Simulation summary

the aqueous equilibrium [Ca(HO2)(H2O)6]⁺ ⇌ [Ca(HO2)(OH)(H2O)5] + H⁺, ligand, in any protonation state: peroxide by PBE0-D3(BJ)/SMD//B3LYP-D4 with no outer waters and a literature proton hydration energy (remark: the same calculation in ωB97M-V/SMD missed its lab check; the method's mean absolute error on like measurements is 4.1 log units) -> pKa (25 °C) 17.6
amorphous indium gallium zinc oxide with an atomic ratio of In:Ga:Zn = 1:2:1, H atom (neighbours Zn at 1.55 Å (which has 4 O), Ga at 2.06 Å (4 O); nearest O at 2.43 and 2.44 Å) at interstitial H (charge -1; as H on metal; nearest metals Zn at 1.5 Å, Ga at 2.1 Å, In at 3.3 Å, Zn at 3.4 Å and Ga at 3.5 Å) by DFT-r2SCAN (remark: such values missed their lab check, which had only other elements; a learned potential made the glass; usually not the lowest form at this charge; includes a lasting rearrangement of the glass) -> electric quadrupole coupling constant C_Q of the ²H nucleus 0.075 MHz, quadrupolar asymmetry 0.23
wurtzite-structure GaN with 8.33% of its cation sites occupied by Y, (0001) film, +3% biaxial strain, one Ga44Y4N48 SQS by r2SCAN+rVV10 (remark: not checked against measurements) -> k_t² 7.0 %
bare W(110) vs. amorphous Si3N4, NH2 and NH densities 4.3 and 4.3 nm⁻², initial uptake of tetrakis(dimethylamido)hafnium after the inhibitor benzotriazole (100 Pa; a full layer wherever it stays), precursor gas at 10 Pa by transition-state theory on optB88-vdW//r2SCAN+rVV10 (no better than guessing on published processes) (remark: r2SCAN+rVV10 missed its lab check on sticking probabilities; first steps on ideal surfaces, not a film's selectivity; one patch of a glass that a learned potential made; the limits are for a further step that takes 1 s or no time; the slab has a lower form; this approach missed its lab check on selectivity; uptake on Si3N4 may be too low; uptake on W(110) may be too high) -> lower limit of log10 of the uptake-rate ratio W(110)/Si3N4 at 150 °C 38.2, lower limit of log10 of the uptake-rate ratio W(110)/Si3N4 at 250 °C 31.3, lower limit of log10 of the uptake-rate ratio W(110)/Si3N4 at 350 °C 26.3, log10(uptake rate on W(110) / uptake rate on Si3N4) at 150 °C, upper limit 49.2, log10(uptake rate on W(110) / uptake rate on Si3N4) at 250 °C, upper limit 40.2, log10(uptake rate on W(110) / uptake rate on Si3N4) at 350 °C, upper limit 33.7
F-transfer step from adsorbed SiHF3 to the Rh(111) surface, SiHF3* → SiHF2* + F* by optB88-vdW//rev-vdW-DF2 (remark: not checked against measurements) -> Δ_rE for separately adsorbed species 0.73 eV
elemental ruthenium (Ru) (P6_3/mmc), free-standing (11-20) slab, 0.95 nm thick,, 7-layer slab at 300 K, current in the [1-100] direction by RPBE on rescaled r2SCAN geometries (remark: not checked against measurements; functionals differ widely on its moments) -> Sharvin conductance per unit width 9.55 G₀/nm, ballistic conductance per unit cross-sectional area 0.773 ×10¹⁵ S/m², bulk-normalized ballistic conductance per area 0.559, conductivity relative to bulk at the same constant relaxation time 0.219, relative contribution of the majority spin channel to the total ballistic conductance 49 %
loss of one H atom from adsorbed CH2CH to the Co/Si-terminated CoSi2(110) surface, leaving CH2C* and H* by rev-vdW-DF2 (remark: not checked against measurements) -> Δ_rE for separately adsorbed species 0.72 eV
CH3* → CH2* + H* on the Si-terminated (10-11) surface of hexagonal MoSi2 by rev-vdW-DF2 (remark: this method missed its lab check) -> forward barrier E_a,fwd, referenced to the adsorbed reactant 0.87 eV
breaking in water of the tungsten–oxygen bond of WO2(OH)-OWO2OH, a cluster mimicking WO3, by NH2OH binding through its own oxygen, pathway with the entering group first bound to the metal, at 1 M etchant with 3 more explicit waters by ωB97M-V/C-PCM//B3LYP-D4 (remark: this method missed its lab check; includes the metal's uptake of water; the metal may hold too few waters; forms with a further bridge, which can be much lower, were left out) -> Gibbs energy change ΔG for forming the prereaction complex from the separated reactants at 25 °C -61.8 kJ mol⁻¹, relative Gibbs energy of TS1 (W-O bond forming and H transfer, 25 °C, separated reactants taken as zero) -52.2 kJ mol⁻¹, Gibbs free energy at 25 °C of intermediate Int1 (after the metal binds a new ligand other than water, before bond cleavage) referenced to the infinitely separated reactants -94.6 kJ mol⁻¹, Gibbs free energy of the second transition state (H transfer) relative to the separated reactants at 25 °C -18.1 kJ mol⁻¹, ΔG(IM2) relative to isolated reactants (bond unbroken, new metal-bound group other than H₂O, T = 25 °C) -56.8 kJ mol⁻¹, product-complex free energy at 25 °C, referenced to the free reactants 8.5 kJ mol⁻¹
ordered Hf0.5Zr0.5O2 (Pc), Ga atom occupying a Hf lattice site (GaHf), polar orthorhombic phase, Hf and Zr in alternate (001) planes, charge 0, spin 1/2, about C1 symmetry, nucleus: Zr with 7 O at 2.01 to 2.36 Å, 2.36 Å from the atom with the most spin by PBEsol on HSE06 geometries (remark: a lower, rearranged state exists) -> quadrupolar coupling constant of ⁹¹Zr -41.5 MHz, net spin within the atom's Voronoi cell -0.006 electrons
Al2O3 (R-3c), corundum-type structure, in tension along [2-1-13], other stresses relaxed by DFT-PBEsol (remark: not checked against measurements) -> engineering strain corresponding to the ideal tensile strength 10 %
one added water molecule (whole or as two hydroxyls) in amorphous InGaZnO4, at a site beside a void where it rests at charge 0 as two hydroxyls, with O bonded to Zn at 2.09 Å, In at 2.16 Å, In at 2.56 Å, and O bonded to In at 2.16 Å, In at 2.18 Å, Fermi level at the conduction band minimum, against water vapour by HSE06 (relaxed in HSE06) (remark: a learned potential made the glass; not checked against measurements, and a related check on crystals missed; without dispersion; one site in one model) -> energy of formation for charge state 0 -0.67 eV
C (Fd-3m), vacancy of C, net spin 0 μB at charge 0 and 1 μB at charge -1, in a metastable form at charge -1 by DFT-HSE06 (remark: the spin is unsure; may be a broken-symmetry spin state; such energies were too low in their lab check) -> vertical transition energy for radiative electron capture, initial charge state 0 2.61 eV, E_abs for electron photoemission to the conduction band from q = -1 (vertical) 2.83 eV, vertical luminescence energy for valence-band hole capture, initial defect charge -1 2.47 eV, Franck-Condon photoionization energy for hole release from charge 0 2.69 eV
monoclinic P21/c ZrO2 co-doped with Gd (6.25%) and Ta (6.25%) on the cation sublattice, zero pressure, one Zr28Gd2Ta2O64 SQS by DFT-r2SCAN (remark: not checked against measurements) -> ε_∞ (mean) 4.86
gaseous EtNH2⁺, doublet, cation of: ethylamine by ωB97X-D3(BJ) -> total Hirshfeld charge of the CH3 moiety 0.15 e, total Hirshfeld charge of the CH2 moiety 0.28 e, total Hirshfeld charge of the NH2 moiety 0.56 e, Hirshfeld spin on the CH3 unit 0.01, Hirshfeld spin on the CH2 unit 0.23, Hirshfeld spin on the NH2 unit 0.76
CuO (111) surface, no adsorbates, reaction Cu* + BCl3(g) → [1 B in Cu's place, with 1 Cl adsorbed]* + CuCl2(g) at a top Cu atom (originally bonded to 3 O), simulation cell with a 1.39 nm² cross-section parallel to the surface by rev-vdW-DF2//r2SCAN+rVV10 (remark: not checked against measurements; its electronic state is in doubt; r2SCAN+rVV10 distorts this crystal's cell) -> ΔE_conv -1.04 eV
low quartz (silicon(IV) oxide), Y atom occupying a Si lattice site (YSi), total magnetic moment 2 μB for q = +1 and 1 μB for q = 0 by DD-r2SCAN (remark: it has rearranged away from the named sites; the same atoms are lower as another defect) -> configuration-coordinate difference ΔQ between the q = +1 and q = 0 equilibrium geometries 5.36 amu^½ Å, peak atomic displacement for the +1/0 charge-state pair 0.42 Å
loss of one H atom from adsorbed CH3CH2CH2 to the Al/Sc-terminated Al3Sc(111) surface, leaving CH3CHCH2* and H* by r2SCAN+rVV10//rev-vdW-DF2 (remark: not checked against measurements) -> Δ_rE for separately adsorbed species 0.03 eV
TiO2 in the anatase structure with Ti-site substitution of 1 Zr per 8 f.u., sp. gr. P-42m, zero applied stress, in the ideal anatase basis with b ≥ a by r2SCAN+rVV10 (remark: not checked against measurements) -> a 3.801 Å, b-axis lattice constant 3.801 Å, lattice parameter c 9.701 Å, cell volume per formula unit 35.04 Å3
HfBr4 adsorbed on β-Si3N4(0001) with 6.0 NH2 and 6.0 NH per nm², coverage 0.67 per nm², intact by r2SCAN+rVV10 -> shortest Hf-N bond length between adsorbate and surface 2.19 Å, smallest H-acceptor separation among surface-donated N-H···Br hydrogen bonds 2.60 Å, largest Br-Hf bond length change, adsorbed minus free molecule 0.136 Å
O-site F dopant in a-In2O3, E_F = E_C, relative to ½F2 and ½O2, O site with In neighbors at 2.05, 2.11, 2.20 and 2.23 Å in the pristine host by DD-PBE0 (remark: a learned potential made the glass; not checked against measurements; one site in one model) -> energy of formation for charge state +1 -1.19 eV
model 2 of the a-SiO2/a-InGaZnO4 interface with a nearby O vacancy and added Cl, 1.2 Å from interface 1 on the amorphous InGaZnO4 side by HISS (remark: one site in one model; the defect moves or rebonds away from this site; a nearby site is lower; a lower structure may be missing; not checked against measurements) -> passivation reaction energy referenced to Cl2 molecules, with the Fermi level at mid-gap of amorphous InGaZnO4 (negative = exothermic) -0.55 eV, defect passivation energy using HCl precursor, 1/2 H2 released, mid-gap Fermi level of amorphous InGaZnO4 (negative = energy released) 0.47 eV
reaction 2 MoOF4(g) + 3/4 Si2H6(g) → Mo(s) + MoO2F2(g) + 3/2 SiF4(g) + 9/4 H2(g) by ωB97M-V with measured sublimation enthalpies (remark: this method missed its lab check) -> enthalpy of reaction at 298 K -7.94 eV
oxygen vacancy (V_O) with adjacent aluminum-for-hafnium substitution (2 Al for 2 Hf) near the interface of amorphous In2O3 with amorphous HfO2, 0.0 Å from interface 1 on the amorphous HfO2 side by DFT-HSE06 (remark: one site in one model; this method missed its lab check) -> isotropic hyperfine coupling constant A_iso of the 17O nucleus with the most spin density, charge state +1 -55.4 MHz